Ca at the Σ5 symmetric tilt grain boundary with [001] tilt axis and (310) GB plane in bcc Mo, A = 0.78 nm² per solute
functional: PBEsol
remark: the same calculation in r2SCAN missed its lab check
impurity segregation energy from substitutional solution in bulk molybdenum, energetically most favourable site (negative if bound): -0.94 eV